{"formula": "Ta(N(CH3)2)5(g) + OH(g) → Ta(CH3NCH2)(N(CH3)2)4(g) + H2O(g)", "xc": "collision theory for hard spheres 5 Å across", "remark": "not checked against measurements; no saddle was found, and the real rate may be far lower", "base-10 logarithm of an upper limit to the limiting high-pressure rate constant k_∞ in cm³ molecule⁻¹ s⁻¹ at 100 °C": -9.3, "base-10 logarithm of an upper limit to the limiting high-pressure rate constant k_∞ in cm³ molecule⁻¹ s⁻¹ at 200 °C": -9.2, "base-10 logarithm of an upper limit to the limiting high-pressure rate constant k_∞ in cm³ molecule⁻¹ s⁻¹ at 300 °C": -9.2, "base-10 logarithm of an upper limit to the limiting high-pressure rate constant k_∞ in cm³ molecule⁻¹ s⁻¹ at 400 °C": -9.1}
{"formula": "gas-phase abstraction MoH2(EtCp)2 + H → MoH(EtCp)2 + H2", "xc": "collision theory for hard spheres 5 Å across", "remark": "not checked against measurements; no saddle was found, and the real rate may be far lower", "base-10 logarithm of an upper limit to the limiting high-pressure rate constant k_∞ in cm³ molecule⁻¹ s⁻¹ at 100 °C": -8.7, "base-10 logarithm of an upper limit to the limiting high-pressure rate constant k_∞ in cm³ molecule⁻¹ s⁻¹ at 200 °C": -8.6, "base-10 logarithm of an upper limit to the limiting high-pressure rate constant k_∞ in cm³ molecule⁻¹ s⁻¹ at 300 °C": -8.6, "base-10 logarithm of an upper limit to the limiting high-pressure rate constant k_∞ in cm³ molecule⁻¹ s⁻¹ at 400 °C": -8.5}
{"formula": "the gas-phase abstraction Hf(CH3O)4 + OH → Hf(CH3O)3(HCHO) + H2O", "xc": "collision theory for hard spheres 5 Å across", "remark": "not checked against measurements; no saddle was found, and the real rate may be far lower", "base-10 logarithm of an upper limit to the limiting high-pressure rate constant k_∞ in cm³ molecule⁻¹ s⁻¹ at 100 °C": -9.3, "base-10 logarithm of an upper limit to the limiting high-pressure rate constant k_∞ in cm³ molecule⁻¹ s⁻¹ at 200 °C": -9.2, "base-10 logarithm of an upper limit to the limiting high-pressure rate constant k_∞ in cm³ molecule⁻¹ s⁻¹ at 300 °C": -9.2, "base-10 logarithm of an upper limit to the limiting high-pressure rate constant k_∞ in cm³ molecule⁻¹ s⁻¹ at 400 °C": -9.1}
{"formula": "gas-phase proton-transfer reaction MoH(O)2Cl + H2 → MoH2(O)2 + HCl", "xc": "collision-limit rate theory on PW6B95-D3(BJ)//ωB97X-D3(BJ)", "remark": "the same calculation in ωB97M-V missed its lab check on rates; no saddle was found, and the real rate may be far lower", "base-10 logarithm of an upper limit to the limiting high-pressure rate constant k_∞ in cm³ molecule⁻¹ s⁻¹ at 100 °C": -28.5, "base-10 logarithm of an upper limit to the limiting high-pressure rate constant k_∞ in cm³ molecule⁻¹ s⁻¹ at 200 °C": -24.3, "base-10 logarithm of an upper limit to the limiting high-pressure rate constant k_∞ in cm³ molecule⁻¹ s⁻¹ at 300 °C": -21.5, "base-10 logarithm of an upper limit to the limiting high-pressure rate constant k_∞ in cm³ molecule⁻¹ s⁻¹ at 400 °C": -19.6}
{"formula": "the gas-phase ligand exchange GaF3 + BBr3 → GaBrF2 + BBr2F", "xc": "collision theory for hard spheres 5 Å across", "remark": "not checked against measurements; no saddle was found, and the real rate may be far lower", "base-10 logarithm of an upper limit to the limiting high-pressure rate constant k_∞ in cm³ molecule⁻¹ s⁻¹ at 100 °C": -9.6, "base-10 logarithm of an upper limit to the limiting high-pressure rate constant k_∞ in cm³ molecule⁻¹ s⁻¹ at 200 °C": -9.6, "base-10 logarithm of an upper limit to the limiting high-pressure rate constant k_∞ in cm³ molecule⁻¹ s⁻¹ at 300 °C": -9.5, "base-10 logarithm of an upper limit to the limiting high-pressure rate constant k_∞ in cm³ molecule⁻¹ s⁻¹ at 400 °C": -9.5}
{"formula": "exchange reaction HfH3Cl(g) + BH3(g) → HfH4(g) + BH2Cl(g)", "xc": "collision-limit rate theory on r2SCAN-D4//ωB97X-D3(BJ)", "remark": "not checked against measurements; no saddle was found, and the real rate may be far lower; the pair may be trapped as a complex", "base-10 logarithm of an upper limit to the limiting high-pressure rate constant k_∞ in cm³ molecule⁻¹ s⁻¹ at 100 °C": -27.3, "base-10 logarithm of an upper limit to the limiting high-pressure rate constant k_∞ in cm³ molecule⁻¹ s⁻¹ at 200 °C": -23.5, "base-10 logarithm of an upper limit to the limiting high-pressure rate constant k_∞ in cm³ molecule⁻¹ s⁻¹ at 300 °C": -21.0, "base-10 logarithm of an upper limit to the limiting high-pressure rate constant k_∞ in cm³ molecule⁻¹ s⁻¹ at 400 °C": -19.3}